DFT results

Within r2SCAN+rVV10 with HSE06 band edges, Cu3Al (100)/AlN (10-10) (remark: this method failed a lab check: a barrier's change between two metals on one substrate) is found to have an n-type barrier height of 2.95 eV and a p-type barrier height of 2.70 eV.
Within r2SCAN+rVV10 with HSE06 band edges, PrMg2 (111)/AlGaN2 (010) [wurtzite (10-10)] (remark: this method failed a lab check: a barrier's change between two metals on one substrate; 4f levels left out) is found to have an n-type barrier height of 1.51 eV and a p-type barrier height of 2.88 eV.